## SiGe (F-43m) at 6.25% O occupancy of the Si site (1.5×10²¹ O atoms per cm³), ordered alloy, periodic array of neutral dopants, at the undoped r2SCAN lattice, site symmetry mm2
r2SCAN results
remark: not checked against measurements; the host is distorted throughout the cell; another form is close in energy, and other methods may prefer it
interatomic distance from O averaged over its first nearest neighbors (1NN): 2.353 Å
min. NN distance of O: 1.882 Å
longest bond distance from O to its first coordination shell: 2.825 Å
deviation of the oxygen position from the ideal site: 0.79 Å
mean nearest-neighbour distance at the substitution site in the pristine host: 2.402 Å
mean lattice strain Δa/a on cell relaxation: -0.531 %